Calculated properties

Q: What does r2SCAN+rVV10 with HSE06 band edges give for P4/nmm LaSF(001) on I-42m Cu2ZnSiTe4(001)?
A: The VBM of LaSF relative to Cu2ZnSiTe4 is -2.21 eV and the CBM of LaSF relative to Cu2ZnSiTe4 is -0.73 eV.

Task: estimate the r2SCAN+rVV10 with HSE06 band edges result for F-43m AlSb(110)/P42/nmc HfO2(100).
Answer: VBM of AlSb relative to HfO2 4.56 eV and CBM of AlSb relative to HfO2 -0.19 eV

Task: estimate the HSE06 with spin–orbit coupling result for the Sn0.0625Ge0.9375/ZnSe interface, pseudomorphic on Sn0.0625Ge0.9375(110) (remark: this method failed a lab check: barrier for electrons).
Answer: CBM of ZnSe relative to Sn0.0625Ge0.9375 0.140 eV

Task: estimate the r2SCAN with HSE06 band edges result for YGa on Ge(111) (remark: this method failed its lab check).
Answer: Ec − EF at the interface 0.49 eV and EF − Ev at the interface 0.16 eV